Compound & Symmetry & Case & Theory & Binding energy of an extra fluorine atom to the host lattice [eV] & Volume change on inserting one F atom [Å^3] & Total magnetic moment of the cell with one extra F atom relative to the pristine cell [Bohr magnetons] \\
\hline
PdGe64 & R-3m, #166 & F interstitial defect & r²SCAN & 2.01 & 10.8 & 0.00 \\